Simulation summary

compound & space group & method & result \\
\hline
tetragonal BeAg2SiS4(121) & I-4, #82 & r2SCAN+rVV10 & specific surface energy 0.69 J m⁻² \\
cubic Sn2Na2Se3 & I2_13, #199 & r2SCAN+rVV10 & formation energy -0.79 eV per atom \\